{"compound": "Si dangling bond (backed by three O) with Al in place of the Si near the interface of SiO2 on Si(110)", "system": "4.3 Å into the amorphous SiO2 from interface 2", "method": "HSE", "remark": "one site in one model; a hybrid's energy for a metal is a doubtful reference; not checked against measurements", "passivation reaction energy (negative if exothermic) exchanging atoms with fcc Al and Si (Fermi level at mid-gap of Si) [eV]": -1.44}